First-principles data

1. CaCu₂GeS₄ (I-42m, #121): r2SCANh magnetic moment 0.00 μB/atom
2. Mg₂Mn₃O₈ (R-3m, #166): r²SCAN magnetic moment 0.00 μB/atom
3. Fe₂C₇O₇S₂ (Pnma, #62): r2SCAN+rVV10 magnetic moment 0.00 μB/atom
4. Cs2Sn2W3O12 (P213): r²SCAN magnetic moment 0.00 μB/atom
5. PbCu₂GeS₄ (P3₁21, #152): HSE magnetic moment 0.00 μB/atom
6. Sc₂Mo₃Si₄ (Pnma, #62): r²SCAN magnetic moment 0.00 μB/atom
7. LiBa₃₂Y₁₆O₄₈F₁₅ (Cm, #8): r²SCAN magnetic moment 0.00 μB/atom
8. Y₆Zr₂₁C₂₆ (Fm-3m, #225): GGA-PBEsol (remark: the magnetic order is undecided) magnetic moment 0.02 μB/atom
9. Sn3Se (Pmm2): r2SCAN+rVV10 magnetic moment 0.00 μB/atom
10. FeBAs (Cmcm, #63): r²SCAN (remark: the magnetic order is undecided) magnetic moment 0.00 μB/atom
11. PtTi₅O₁₂ (P-42₁m, #113): r2SCAN+U magnetic moment 0.00 μB/atom
12. CuAl₃TeS₄ (P1, #1): r²SCAN magnetic moment 0.00 μB/atom
13. NaLi5Co8Al10 (P4mm): r²SCAN magnetic moment 0.00 μB/atom
14. Sc₂SiTe (Cmcm, #63): r²SCAN magnetic moment 0.00 μB/atom
15. WMoS4 (Pnma): r2SCAN+rVV10 magnetic moment 0.00 μB/atom
16. LiPt₂ (P-3m1, #164): r2SCAN+D4 magnetic moment 0.00 μB/atom
17. Sc₁₇Co₈Ga₇ (Fm-3m, #225): r²SCAN magnetic moment 0.00 μB/atom
18. W₅Ge₃ (P4/nmm, #129): r²SCAN magnetic moment 0.00 μB/atom
19. Ba₅Ti₃O₁₀(O₂) (P4/nmm, #129): r2SCAN+rVV10 magnetic moment 0.00 μB/atom
20. Ba2CdHfO5 (Pmm2): r²SCAN magnetic moment 0.00 μB/atom
21. CuVS₃ (Pnma, #62): r2SCANh magnetic moment 0.00 μB/atom
22. Mg3Pd4Sb (Im-3m): r²SCAN magnetic moment 0.00 μB/atom
23. GdBiO₃ (P2₁/m, #11): r²SCAN magnetic moment 0.00 μB/atom
24. NaNb4O5Cl (P4/mmm): r²SCAN magnetic moment 0.00 μB/atom